We ran hybrid DFT (HSE06) on a substitutional Si impurity at the Hf site neighboring a substitutional Mg impurity at the Hf site (Si_Hf–Mg_Hf) in HfO2 (Pca2_1) (charge -1, spin 1/2, about C1 symmetry, nucleus: Hf with 7 O at 2.03 to 2.44 Å, 2.44 Å from the atom with the most spin) (remark: this charge is never the stable one; the electron may be partly the host's own; the isotropic part lacks core polarization) and found that its principal ¹⁷⁷Hf hyperfine value (smallest in size) is -4.94 MHz, its principal ¹⁷⁷Hf hyperfine value (middle in size) is -5.12 MHz and its principal ¹⁷⁷Hf hyperfine value (largest in size) is -5.43 MHz.

When a substitutional Co impurity at the Hf site (Co_Hf) in hafnon (HfSiO4) (charge -3, spin 1, about C2v symmetry, nucleus: Hf with 8 O at 2.00 to 2.36 Å, 3.4 Å from the atom with the most spin, mean of 2 alike) is calculated with hybrid DFT (HSE06) (remark: hardly checked against measurements for such a metal; the isotropic part lacks core polarization), the principal ¹⁷⁷Hf hyperfine value (smallest in size) is -0.65 MHz, the principal ¹⁷⁷Hf hyperfine value (middle in size) is -1.00 MHz and the principal ¹⁷⁷Hf hyperfine value (largest in size) is -1.09 MHz.